Formula & Space group & Method & Average net Bader charge per Ca atom [e] & Average net Bader charge per Cu atom [e] & Average net Bader charge per Al atom [e] & Average net Bader charge per Si atom [e] \\
\hline
Ca3CuAl3Si2 & #189 & r2SCAN & 1.32 & -1.53 & 0.65 & -2.18 \\